We ran DFT (LDA) on InAl3O6 (space group R3) and found that its volume is 9.2 Å3/atom.

When a neutral Te vacancy (next to 1 Bi and 2 Sb) in a sheet of Bi2InSbTe6 (20-atom cell) is calculated with PBE0@PBE (remark: doubtful), the theoretical maximum gap around the Fermi energy is 0.923 eV.

We ran PET-OMat-S (machine-learned potential) on a 2D slab of TaHfS2Se2 (space group Pm) (1 layer) (remark: doubtful: it includes the strain energy of another functional's geometry) and found that its formation energy per atom is -1.17 eV atom⁻¹.

When a (001)-oriented surface of MoW2Si6 (space group Fmmm) (6.8 Å film) is calculated with DFT-PBEsol, the WF is 4.40 eV.

We ran MACE-MPA-0+D3(BJ) (machine-learned potential) on a Cl-on-Se substitution in 2H-tungsten diselenide (under +4.5% of biaxial strain in the (0001) plane, 1 in 16) and found that its substitutional energy is -0.04 eV.

When a neutral Te-on-Se antisite in a sheet of MoSeTe (36-atom cell) is calculated with HSE06@PBE (remark: doubtful), the electron affinity is 3.74 eV.

When a (010)-oriented surface of ZnMgO2 (space group Pmc21) (16.8 Å film) is calculated with DFT (LDA), the electron affinity is 3.57 eV.

We ran PBE0@PBE on Mo2W2S3Se5 (space group P3m1) and found that its theoretical maximum gap around the Fermi energy is 1.659 eV and its theoretical energy separation between the highest filled and lowest empty states is 1.659 eV.